Computed values

[r2SCAN+rVV10] Bi₂Ca (Cmcm): formation enthalpy = -0.64 eV/atom
[r2SCAN+rVV10] Sn₂BiO₆ (P4₂/mnm): net spin moment = 0.00 Bohr magnetons per atom
[phonons at Γ and the response to a field (r2SCAN+rVV10)] PbTl₂S₂ (R-3m), temperature: 900, bands: hse06, carriers: holes, doping: 19: zero-frequency dielectric constant ε(0) given to AMSET = 48.1, effective energy of the polar optical phonons = 25 meV
[HSE06+D3] WSeS (P-3m1): net spin moment = 0.00 Bohr magnetons per atom